First-principles data

We ran B3LYP-D4/C-PCM on the second transition state in the aqueous oxidation of the Si-Si bond of Si(OH)2F-SiH3 (a cluster model of silicon) by HO2⁻ (3 further explicit waters, etchant at 1 mol/L, multistep oxidation; at this point: Si-O forms, Si-Si breaks, O-O breaks and H transfer) and found that its Si–Si(leaving group) distance is 2.465 Å and its absolute value of the imaginary frequency is 473 cm-1.
When gaseous Si(SiH3)(NMe2)3 is calculated with PBE0-D3(BJ), the Si-Si distance (centre to ligand) is 2.357 Å, the central-atom-to-ligand Si-N distance is 1.725 Å and the q_IAO of the central Si is 1.18 e.
When the first transition state in the aqueous cleavage of the Si-Si bond of SiHF2-SiH3 (a cluster model of silicon) by F⁻ (3 further explicit waters, etchant at 1 mol/L, associative path; at this point: Si-F forms) is calculated with B3LYP-D4/C-PCM, the Si–Si(leaving group) distance is 2.341 Å, the absolute value of the imaginary frequency is 32 cm-1, the forming Si–F bond distance is 3.032 Å and the ∠(incoming group···central atom–leaving group) is 62 deg.
When the first intermediate in the aqueous cleavage of the Si-Si bond of SiH2(OH)-SiH3 (a cluster model of silicon) by HF2⁻ (3 further explicit waters, etchant at 1 mol/L, associative path; at this point: adduct) is calculated with B3LYP-D4/C-PCM, the Si–Si(leaving group) distance is 2.358 Å, the new Si–F bond length is 1.783 Å and the ∠(new ligand–central atom–leaving group) is 88 deg.